Computed values

orthorhombic Rb2Pd3Se4 (Fddd) / PBE / calculated min. direct gap: 0.981 eV
Janus SnSSe (P3m1), 2D form, 4-layer slab / PBE+D3(BJ) (remark: doubtful) / electron affinity χ: 5.04 eV
monoclinic AgAl4(100) slab (C2/m), 4.1-Å-thick slab / PET-MAD-S 1.6 (machine-learned potential) / surface energy per unit area: 1.02 J/m^2
tetragonal Lu2Pd2Pb (P4/mbm) / r2SCAN / E_f: -0.87 eV per atom